Simulation summary

PBEsol ΔSCF on HSE06 geometries run on coherent Si0.5Ge0.5/Si(001) heterostructure with Si0.5Ge0.5 strained to the substrate, Ge atom (bonded to 2 Ge at 2.46 Å and 1 Si at 2.46 Å; 2.1 Å from the defect's centre; 4.7 Å into the Si0.5Ge0.5 from the interface) at a Si vacancy (charge -2; 3.5 Å into the Si0.5Ge0.5 from the interface) in a stack (remark: atoms' shifts narrowly missed their lab check; one small model of the interface) finished: ΔE_B(Ge 2p) with respect to the mean E_B inside the Si0.5Ge0.5 without the defect = -0.81 eV, initial-state term of the Ge 2p XPS chemical shift, measured from the mean peak position within the Si0.5Ge0.5 layer of the defect-free model = -0.73 eV, final-state shift ΔE_fin(Ge 2p) relative to the defect-free Si0.5Ge0.5 interior mean = -0.08 eV
DFT (r2SCAN) run on ZnO (P63mc) at a doping level of 1.2×10²¹ cm⁻³ (2.78% substitution of Zn by As), periodic array of neutral dopants, at the undoped r2SCAN lattice, site symmetry m, no spin-orbit coupling (remark: not checked against measurements; another form is close in energy, and other methods may prefer it) finished: shift of the valence band maximum on doping, referenced to the host atomic cores = -0.004 eV, spectral weight retained by the valence band edge = 82 %, arsenic character of the valence band edge = 0.1 %, doping-induced conduction band edge shift (aligned at the host cores) = 0.273 eV, spectral weight retained by the conduction band edge = 76 %, proportion of the CBM wavefunction residing on As = 6.6 %
ωB97X-D3(BJ) run on the reactant complex of the gas-phase ligand exchange TaH2(CH3O)3 + AlH3 → TaH3(CH3O)2 + AlH2(CH3O), singlet finished: entropy change from the isolated reactants at 298 K and 1 bar = -157.2 J/(mol K), length of the additional Ta-Al bond between the two reactants = 2.79 Å, Mayer bond order for the additional inter-reactant Ta-Al bond = 0.47, length of the additional H-Al bond between the two reactants = 1.70 Å, Mayer bond order for the additional inter-reactant H-Al bond = 0.49, Σq_Hirshfeld (atoms of reactant 1) = 0.13 e
PBEsol on HSE06 geometries run on 4H-SiC, complex of a carbon self-interstitial and a substitutional vanadium impurity at the silicon site, 4H polytype, charge +1, spin 1, on the quasi-cubic site of Si, about C3v symmetry, nucleus: Si with 4 C at 1.85 to 1.96 Å and 1 V at 2.58 Å, 2.58 Å from the atom with the most spin, mean of 3 alike (remark: the ground state is unsure) finished: N↑ − N↓ in the atom's Voronoi cell = 0.025 electrons
r2SCAN+rVV10 run on a parallel bilayer of CdI2 with its upper layer shifted 7/12 of the cell's long diagonal from AbC CaB stacking, sites lettered from the bottom, anions in capitals, AbC AbC is at 1/3 (remark: not checked against measurements) finished: interlayer sliding energy measured from the AbC AbC registry = 10.32 meV per unit cell, vertical separation between the closest atomic planes of neighboring layers = 3.587 Å
rev-vdW-DF2 run on monolayer of SnS2 atop a polar Ga2Se3 monolayer isostructural with α-In2Se3, 1×1 on 1×1 cells, the polar layer strained to fit, as the polar layer's dipole switches from away from SnS2 to toward it (remark: not checked against measurements; rough, as the gap is nearly or fully closed) finished: ESP step change (top-side vacuum minus bottom-side vacuum) = 1.674 V
hybrid DFT (HSE06) run on β-Si3N4 (P63/m), substitutional iridium impurity at the silicon site (Ir_{Si}), charge -2, spin 1/2, about C1 symmetry, nucleus: N with 3 Si at 1.73 to 1.78 Å, 3.09 Å from the atom with the most spin (remark: the ground state is unsure) finished: p-orbital spin population in the atom's PAW sphere = 0.026 electrons
DFT (r2SCAN) run on monoclinic HfO2 (P21/c), copper-indium pair (Cu_{i}–In_{Hf}), charge 0, atom: In with 7 O at 2.13 to 2.47 Å and 1 Cu at 2.46 Å, part of the defect finished: In Bader charge q (ground state) = 1.96 e